First-principles data

silanol-terminated SiO₂ (α-cristobalite, (101) face) with 4.9 single ≡Si–OH sites per nm², V atom (in C3H8O3V; bonded to 3 O, and to O of the surface) of the adsorbed product of the step O-VO(OiPr)2* + H2O → O-VO(OH)(OiPr)* + iPrOH (earlier: VO(OiPr)3 binds at O-H and loses OiPr as iPrOH), surface concentration Γ = 0.61 nm⁻² by PBEsol ΔSCF on r2SCAN+rVV10 geometries (remark: its lab check passed, but had no case like this; its calibration, in a metal, may not carry over; the product may have lower forms; less sure, as electrons probably drifted into a level that the hole pulls down; less sure for a transition metal in a compound) → V 2p3/2 core ionization energy (relative to the vacuum level of the surface with no adsorbate, calibrated using one experimental peak) 522.65 eV